DFT results

ErOCl [#166]; r2SCAN+rVV10; electron density-of-states effective mass 3.9 m₀; effective density of states for electrons at T = 300 K 2e+20 cm^-3; energy separation to the next conduction band 1.63 eV; effective mass (holes) 2.6 m₀; hole density-of-states effective mass 4.5 m₀; valence-band effective DOS at 300 K 2.4e+20 cm^-3
InHf [#123]; r2SCAN meta-GGA; average QTAIM charge of Hf 0.79 e; average QTAIM charge of In -0.79 e
SnCsSbF6 [#143]; r2SCAN meta-GGA; Cs 5p PDOS per atom integrated over occupied states 6.0; occupied Cs 5p band center relative to the valence band maximum -6.54 eV; Sn 5s PDOS per atom integrated over occupied states 1.7; occupied Sn 5s band center relative to the valence band maximum -2.74 eV; Sn 5p PDOS per atom integrated over occupied states 0.9; occupied Sn 5p band center relative to the valence band maximum -2.69 eV
RhNbSb [#216]; r2SCAN meta-GGA; 400–700 nm absorption cross section per volume of a sphere in water in the small-particle limit 5.9 μm²/μm³; 700–1350 nm absorption cross section per volume of a sphere in water in the small-particle limit 5.4 μm²/μm³
ScSi2 [C2/m]; r2SCAN meta-GGA; Sc 3d PDOS per atom integrated over occupied states 2.1; occupied Sc 3d band centre relative to EF -2.26 eV; Si 3p PDOS per atom integrated over occupied states 3.0; occupied Si 3p band centre relative to EF -4.42 eV
ScTi2 [Cmcm]; r2SCAN meta-GGA (remark: metallic, and in good metals electrons carry most of the heat); ratio of bulk modulus to shear modulus 2.05; compressional wave velocity 5.86 km/s; shear wave velocity 3.19 km/s; Debye-averaged speed of sound 3.56 km/s; Debye temperature θD 392 K; κL,min 0.93 W m⁻¹ K⁻¹
CoTb5Sb2 [#62]; r2SCAN+rVV10; density of states at the Fermi level 0.40 per eV per atom
TiMnCaSrO6 [#4]; r2SCAN+U; energy separation to the next valence band of the same spin 0.00 eV
IrNa3H6 [#62], Ir-193 Mossbauer data; r2SCAN meta-GGA; Ir Mössbauer isomer shift with respect to iridium metal 0.13 mm/s
Sn3BaS4 [#63]; r2SCAN+rVV10; average QTAIM charge of Ba 1.50 e; average QTAIM charge of Sn 1.00 e; average QTAIM charge of S -1.12 e
Sr2NiB2O6 [#12]; HSE06 hybrid DFT; maximum absolute local magnetic moment on Ni (atomic-sphere integration) 1.74 μB
Al3PdSr2 [#166]; r2SCAN meta-GGA; density of states at the Fermi level 0.54 per eV per atom
Ga2SrBr4 [#12]; r2SCAN+rVV10; energy above the hull (EAH) 117 meV atom⁻¹; energy of cohesion 3.28 eV per atom; density 4.13 g/cm³
Pd3CaB [#63]; r2SCAN meta-GGA; unscreened free-electron (Drude) plasma energy 3.72 eV; smallest principal value of unscreened ħω_p 2.74 eV; lowest plasmon energy 12.09 eV; total solar absorptance of an opaque surface 45 %; T_vis of a 10 nm film 24 %; hyperbolic bandwidth 0.00 eV
ordered Rb1.5K0.5UTe3 [#12]; r2SCAN+rVV10; energy separation to the next valence band of the same spin 0.29 eV
GaZnPt2Sc4 [#166]; r2SCAN meta-GGA (remark: metallic, and in good metals electrons carry most of the heat); ratio of bulk modulus to shear modulus 2.40; compressional wave velocity 4.73 km/s; shear wave velocity 2.45 km/s; Debye-averaged speed of sound 2.74 km/s; Debye temperature θD 311 K; κL,min 0.78 W m⁻¹ K⁻¹
Ruddlesden-Popper Al2La2SrO7 [#139]; r2SCAN meta-GGA; La 5d PDOS per atom integrated over occupied states 1.2; occupied La 5d band center relative to the valence band maximum -2.29 eV; La 4f PDOS per atom integrated over occupied states 0.2; occupied La 4f band center relative to the valence band maximum -1.51 eV; Al 3p PDOS per atom integrated over occupied states 0.7; occupied Al 3p band center relative to the valence band maximum -3.71 eV
Cu2O3 [#167]; r2SCAN meta-GGA; pressure derivative of the band gap 2.1 meV/GPa; calculated derivative of the band gap with respect to ln V -0.43 eV; calculated logarithmic volume derivative of the minimum direct bandgap -0.20 eV; volume dependence of the magnetic moment, ∂ln m/∂ln V 0.14; inverse volume compressibility 209 GPa
TiCl3 [C2/m]; r2SCAN+U+rVV10; hole density-of-states effective mass 14 m₀; valence-band effective DOS at 300 K 1.3e+21 cm^-3; energy separation to the next valence band of the same spin 0.00 eV
Zn3RhLa2 [#25]; r2SCAN meta-GGA; Zn–Zn nearest-neighbor distance 2.53 angstrom; distance between the nearest rhodium and zinc atoms 2.57 angstrom; distance between the nearest lanthanum and rhodium atoms 2.99 angstrom; distance between the nearest lanthanum and zinc atoms 3.13 angstrom
Al9FeSr [#194]; r2SCAN meta-GGA; reflectance at 450 nm 65 %; reflectance at 550 nm 61 %; reflectance at 633 nm 62 %; reflectance at 650 nm 63 %
Heusler Pd2MnSb [Fm-3m]; r2SCAN meta-GGA; volume dependence of the magnetic moment, ∂ln m/∂ln V 0.25; inverse volume compressibility 132 GPa
ordered NbW1.5Mo0.5 [#65]; r2SCAN meta-GGA; reflectance at 450 nm 55 %; reflectance at 550 nm 56 %; reflectance at 633 nm 60 %; reflectance at 650 nm 61 %
KHg(SO4)2 [P-3]; r2SCAN meta-GGA; average volume per atom 15 Å3/atom